{"compound": "monoclinic ordered Sc0.5In0.5N", "space_group": "C2/m", "system": "+0.8% [001] uniaxial strain", "method": "PBE", "distance from scandium to the furthest atom in its first coordination sphere [Å]": 2.338, "average transverse strain [%]": -0.186}
{"compound": "orthorhombic ScGdO3", "system": "(001)-plane biaxial strain: -1%", "method": "PBE", "distance from scandium to the furthest atom in its first coordination sphere [Å]": 2.123, "out-of-plane strain normal to (001) [%]": 0.812}
{"compound": "monoclinic Ta2ScYO8", "space_group": "P2", "system": "(001)-plane biaxial strain: +1.5%", "method": "PBEsol", "distance from scandium to the furthest atom in its first coordination sphere [Å]": 2.227, "out-of-plane strain normal to (001) [%]": -1.123}
{"compound": "monoclinic TiSc4N4P", "space_group": "Cm", "system": "(100)-plane biaxial strain: -3%", "method": "PBEsol", "distance from scandium to the furthest atom in its first coordination sphere [Å]": 2.469, "out-of-plane strain normal to (100) [%]": 1.404}
{"compound": "LaScAl2O6", "space_group": "Imm2", "system": "+1.5% biaxial strain in the (010) plane", "method": "PBEsol", "distance from scandium to the furthest atom in its first coordination sphere [Å]": 2.181, "out-of-plane strain normal to (010) [%]": -1.152}
{"compound": "Sc2AlGaSiO8", "space_group": "Cm", "system": "-1% biaxial strain in the (010) plane", "method": "PBEsol", "distance from scandium to the furthest atom in its first coordination sphere [Å]": 2.065, "out-of-plane strain normal to (010) [%]": 0.566}
{"compound": "monoclinic AlScIn2N4", "space_group": "Cm", "system": "-2% [100] uniaxial strain", "method": "r2SCAN", "distance from scandium to the furthest atom in its first coordination sphere [Å]": 2.151, "average transverse strain [%]": 0.611}
{"compound": "monoclinic ScLaO3", "space_group": "C2/m", "system": "(100)-plane biaxial strain: -1%", "method": "r2SCAN", "distance from scandium to the furthest atom in its first coordination sphere [Å]": 2.220, "out-of-plane strain normal to (100) [%]": 0.941}
{"compound": "monoclinic AlScY2N4", "space_group": "P2/m", "system": "P = 4 GPa", "method": "r2SCAN", "distance from scandium to the furthest atom in its first coordination sphere [Å]": 2.267, "volumetric change [%]": -2.005}
{"compound": "orthorhombic GaScYN3", "space_group": "Imm2", "system": "P = 5 GPa", "method": "PBEsol", "distance from scandium to the furthest atom in its first coordination sphere [Å]": 2.314, "volumetric change [%]": -2.478}
{"compound": "Sc2BiFeO6", "space_group": "Cm", "system": "+2% biaxial strain in the (001) plane", "method": "PBEsol", "distance from scandium to the furthest atom in its first coordination sphere [Å]": 2.100, "out-of-plane strain normal to (001) [%]": -1.230}
{"compound": "orthorhombic ScBiO3", "space_group": "Pnma", "system": "-1.5% [100] uniaxial strain", "method": "PBEsol", "distance from scandium to the furthest atom in its first coordination sphere [Å]": 2.116, "average transverse strain [%]": 0.495}
{"compound": "orthorhombic AlInScN3", "space_group": "Imm2", "system": "-1% [001] uniaxial strain", "method": "PBEsol", "distance from scandium to the furthest atom in its first coordination sphere [Å]": 2.272, "average transverse strain [%]": 0.239}
{"compound": "orthorhombic AlSc2N3", "space_group": "Immm", "system": "(001)-plane biaxial strain: -0.5%", "method": "r2SCAN", "distance from scandium to the furthest atom in its first coordination sphere [Å]": 2.246, "out-of-plane strain normal to (001) [%]": 0.215}
{"compound": "monoclinic ordered Sc0.8Al0.2N", "space_group": "C2/m", "system": "(010)-plane biaxial strain: -2%", "method": "PBE", "distance from scandium to the furthest atom in its first coordination sphere [Å]": 2.261, "out-of-plane strain normal to (010) [%]": 0.988}
{"compound": "ScTiN2", "space_group": "Pmmn", "method": "PBE", "distance from scandium to the furthest atom in its first coordination sphere [Å]": 2.249}
{"compound": "Y3Sc2InN6", "space_group": "P2/m", "system": "-1.5% uniaxial strain along [100]", "method": "PBEsol", "distance from scandium to the furthest atom in its first coordination sphere [Å]": 2.347, "average transverse strain [%]": 0.341}